First-principles data

Crystal  Symmetry  System  Theory  Remark  Result
amorphous SiO₂ surface model (OH coverage = 4.1 nm⁻²)  -  band of the Si-O stretch of O bonded to Hf and Si (mixed with the antisymmetric Hf-O stretch of O bonded to Hf and Si; Si-O stretch of OH bonded to Si; the lower in wavenumber of 2 such; one mode per cell) at the reacting site after the step O-H* + O-HfCl3* → (O)2HfCl2* + HCl (earlier: HfCl4 binds at O-H and loses Cl as HCl), supercell cross-section 1.5 nm²  rev-vdW-DF2  such values missed their lab check in r2SCAN+rVV10; one small patch, and a learned potential made the glass; the product may have lower forms  harmonic frequency 954 cm⁻¹
β-Si₃N₄(0001) with 6.0 NH₂/nm² and 6.0 NH/nm²  -  band of the symmetric N-H stretch of hydrogen-bonded NH2 bonded to N (one mode per cell) at the reacting site after the step N-MoF5* + N2H4 → N-MoF4(NHNH2)* + HF (earlier: MoF6 binds at N-H and loses F as HF; one surface proton had also moved), supercell cross-section 1.5 nm²  rev-vdW-DF2  such values missed their lab check in r2SCAN+rVV10; the product may have lower forms  harmonic frequency 3299 cm⁻¹
Si-I  -  O-N pair (Oᵢ–Nᵢ), charge -1, Cs symmetry, local vibrational mode: the highest of 5, an asymmetric Si-O-Si stretch  RPBE at r2SCAN's lattice  -  harmonic wavenumber for a supercell of 64 lattice sites with single-k-point sampling 972 cm⁻¹
monoclinic HfO₂  P2₁/c  Sn-Si pair (Sn(Hf)–Si(Hf)), charge +1, C1 symmetry, local vibrational mode: the highest of 3, mainly a stretch of O-Si  HSE06 at r2SCAN's lattice  its lab check passed, but had no case like this  harmonic vibrational frequency 934 cm⁻¹
H-covered 3C-SiC(001)-2×1  -  band of the bend of SiH bonded to two C and Si (the higher in wavenumber of 2 such; one mode per cell) at the reacting site after the step CH3(g) + H* → CH4(g) (at a surface Si atom), supercell cross-section 1.5 nm²  rev-vdW-DF2  the product may have lower forms; less sure, as it couples to atoms that were held  harmonic frequency 725 cm⁻¹
clean AlN(10-10)  -  band of the wag of NH2 bonded to Al and N (one mode per cell) at the reacting site after the step N2H4(g) → N2H3* + H* (at two bonded surface atoms (bare Al and bare N)), supercell cross-section 1.2 nm²  rev-vdW-DF2  the product may have lower forms  harmonic frequency 1163 cm⁻¹
hydroxylated α-Al2O3(0001), with 15.3 bridging OH per nm²  -  band of the O-H stretch of OH bonded to two Al (the higher in wavenumber of 2 such; 3 modes per cell) at the reacting site after the step O-H* + O-HfCl3* → (O)2HfCl2* + HCl (earlier: HfCl4 binds at O-H and loses Cl as HCl), 1.4 nm² cell  DFT (PBEsol)  such values missed their lab check in r2SCAN+rVV10; the product may have lower forms  ω_harm (intensity-weighted mean) 3738 cm⁻¹